Computed values

formula; case; method; remark; result
third intermediate in the aqueous cleavage of the Si-O bond of SiF3-OSi(OH)3 (a cluster model of SiO2) by water (helped by acetic acid); "3 further explicit waters, etchant at 1 mol/L, associative path; at this point: adduct"; B3LYP-D4/C-PCM; -; Si–O(leaving group) distance 1.960 Å
vitreous Ta2O5; reaction Ta-O + CH3OH → Ta-OCH3 + H-O of one molecule with one Ta-O bond, for one representative 2.11 Å Ta–O bond, attacked Ta coordinated by 6 O, leaving O by 3 Ta, at 104° and 127° to the breaking bond; r2SCAN+rVV10; "barely checked against measurements; a learned potential made the glass; other bonds change too; probably about 0.2 eV too low, to judge by coupled cluster on molecules; the search is unsure in glasses with a metal; the attacked bond doesn't fully break; includes a lasting rearrangement of the glass"; energy of the activated complex relative to the free gas and the bare glass 2.04 eV